{"formula": "Sc₂Zr₂Ta₇C₉", "sg": "P-1", "xc": "r²SCAN", "bulk modulus K [GPa]": 233}
{"formula": "BaMnCuAsTe", "sg": "P4/nmm", "case": "(102) surface", "xc": "r2SCAN+rVV10", "surface energy [J m⁻²]": 0.7}
{"formula": "Zn₂TeSe", "sg": "Pna2₁", "xc": "r2SCAN+rVV10", "total magnetic moment per atom [μ_B/atom]": 0.0}
{"formula": "AgScMoO5", "sg": "P212121", "xc": "r²SCAN", "total magnetic moment per atom [μ_B/atom]": 0.0}
{"formula": "V2ZnSn2", "sg": "P4/nmm", "xc": "r²SCAN", "crystallographic density D_x [g/cc]": 7.14, "formation energy ΔE_cp relative to the most competing phases [meV per atom]": 139, "atomization energy per atom [eV per atom]": 3.44, "N(E_F) [per eV per atom]": 0.49}
{"formula": "BaLa₅Ga₃", "sg": "I4/mmm", "xc": "r²SCAN", "crystallographic density D_x [g/cc]": 5.79, "formation energy ΔE_cp relative to the most competing phases [meV per atom]": 102, "atomization energy per atom [eV per atom]": 3.75, "N(E_F) [per eV per atom]": 0.95}
{"formula": "AuGaAl", "sg": "R-3m", "xc": "r²SCAN", "calculated energy band gap [eV]": 0.0}
{"formula": "CsMn4AsTe3", "sg": "Amm2", "xc": "r2SCAN+rVV10", "crystallographic density D_x [g/cc]": 4.54, "formation energy ΔE_cp relative to the most competing phases [meV per atom]": 31, "atomization energy per atom [eV per atom]": 3.49}
{"formula": "ZrVSi", "sg": "P4/nmm", "xc": "r²SCAN", "remark": "the magnetic order is undecided", "max. atomic moment [μ_B]": 0.33, "saturation magnetisation μ_0M_s [T]": 0.00, "absolute spin polarisation at the Fermi level [%]": 0.00, "energy of the lowest non-ferromagnetic order relative to the ferromagnetic state [meV per magnetic atom]": -0.3}
{"formula": "MoCoPd3P5", "sg": "Pmn21", "xc": "r2SCAN+rVV10", "cell volume per atom [Å³ per atom]": 15}
{"formula": "Fe₈Al", "sg": "R-3", "xc": "r²SCAN", "max. atomic moment [μ_B]": 2.76, "saturation magnetisation μ_0M_s [T]": 2.20, "absolute spin polarisation at the Fermi level [%]": 34, "energy of the lowest non-ferromagnetic order relative to the ferromagnetic state [meV per magnetic atom]": 253}
{"formula": "Mg₃Mn₂N₄", "sg": "C2/c", "xc": "r²SCAN", "max. atomic moment [μ_B]": 2.69, "saturation magnetisation μ_0M_s [T]": 0.00, "energy of the lowest non-ferromagnetic order relative to the ferromagnetic state [meV per magnetic atom]": -333}
{"formula": "RbMnP", "sg": "I4/mmm", "xc": "r2SCAN+rVV10", "crystallographic density D_x [g/cc]": 2.96, "atomization energy per atom [eV per atom]": 3.25, "N(E_F) [per eV per atom]": 0.354}
{"formula": "MnAuF₃", "sg": "P1", "xc": "r2SCAN+U", "remark": "the magnetic order is undecided", "max. atomic moment [μ_B]": 4.18, "saturation magnetisation μ_0M_s [T]": 0.59, "absolute spin polarisation at the Fermi level [%]": 36, "energy of the lowest non-ferromagnetic order relative to the ferromagnetic state [meV per magnetic atom]": -2}
{"formula": "Ba3YN3", "sg": "P1", "xc": "r²SCAN", "E_f [eV per atom]": -0.9}
{"formula": "Bi₂GeSe₅", "sg": "P-3m1", "xc": "r2SCAN+rVV10", "total magnetic moment per atom [μ_B/atom]": 0.0}
{"formula": "NaY₃FeOs₃O₁₄", "sg": "R-3m", "xc": "r2SCAN+U", "E_f [eV per atom]": -2.3}
{"formula": "Ni₂Pd₁₁InTe₄", "sg": "P4/mmm", "xc": "GGA-PBEsol", "calculated energy band gap [eV]": 0.0}
{"formula": "GaSbPo2", "sg": "R-3m", "case": "(11-26) surface", "xc": "r2SCAN+D4", "surface energy [J m⁻²]": 0.4}
{"formula": "Pb₂InGaTe₅", "sg": "P3m1", "xc": "r2SCAN+rVV10", "E_f [eV per atom]": -0.4}
{"formula": "CoTa₂O₇", "sg": "I-4m2", "case": "(102)-oriented surface", "xc": "r²SCAN", "surface energy [J m⁻²]": 1.0}
{"formula": "Zn₂SiO₄ phase III", "case": "treated as non-magnetic", "observed": "Zn2SiO4 (R-3): formation enthalpy -1636.7 kJ/mol (298 K)", "xc": "r²SCAN", "E_f [eV per atom]": -2.2}
{"formula": "Ca₂ScS₃", "sg": "P-3m1", "xc": "r²SCAN", "crystallographic density D_x [g/cc]": 2.93, "formation energy ΔE_cp relative to the most competing phases [meV per atom]": 41, "atomization energy per atom [eV per atom]": 5.14, "N(E_F) [per eV per atom]": 0.28}
{"formula": "AgBi₂TaS₆", "sg": "Pmc2₁", "xc": "r2SCAN+rVV10", "total magnetic moment per atom [μ_B/atom]": 0.0}